Computed values

Formula & Symmetry & Method & Result \\
\hline
Ti4MoCo3 & #123 & r²SCAN & mean Bader basin volume (Ti) 10.1 Å³; mean Bader basin volume (Mo) 20.0 Å³; mean Bader basin volume (Co) 17.1 Å³ \\
ZnPt2Se3 & #164 & r²SCAN & mean Bader basin volume (Zn) 15.1 Å³; mean Bader basin volume (Pt) 19.6 Å³; mean Bader basin volume (Se) 21.5 Å³ \\
Ba (barium metal) & #63 & r²SCAN & mean Bader basin volume (Ba) 66.1 Å³ \\
La4Rh7Sb6 & #229 & r²SCAN & mean Bader basin volume (La) 20.3 Å³; mean Bader basin volume (Rh) 20.1 Å³; mean Bader basin volume (Sb) 23.6 Å³ \\